Calculated properties

## Nb2TiMo (P4/mmm)
TASK results
density of states within about 0.2 eV of the Fermi energy: 1.169 states/eV per atom
mean magnitude of the group velocity on the Fermi surface: 4.249 10⁵ m/s

## La2PdP2 (P63/mmc), at 1.5 GPa
HSE06 results
density of states within about 0.2 eV of the Fermi energy: 0.156 states/eV per atom

## ZrSn2S4Se2 (Cm)
TASK results
directionally averaged hole effective mass (harmonic mean): 0.498 m_e

## Cd2InSbO6 (R3), +2.25% uniaxial strain along [0001]
sX-LDA results
theoretical electronic band gap: 2.2 eV

## CaCrCoC2 (I-4m2), spins parallel
HSE06 results
remark: doubtful
max. atomic spin moment m_s: 1.753 Bohr magnetons

## SnCrO₂ (P6₃/mmc), spins parallel
LDA results
max. atomic spin moment m_s: 2.787 Bohr magnetons

## AuCuO (P21/m), -1% biaxial strain in the (100) plane
PBEsol results
strain energy: 0.358 meV/atom
mean biaxial stress (tension positive): -0.351 GPa

## WZr₂Ge₆ (C222)
r2SCAN results
ρ_calc: 8.736 g/cm³
avg. NN distance r_NN: 2.673 Å
lattice constant a: 5.037 Å
length of lattice vector b: 8.789 Å
c-axis lattice parameter: 6.887 Å
W-site bond length averaged over the 10 nearest neighbours: 2.821 Å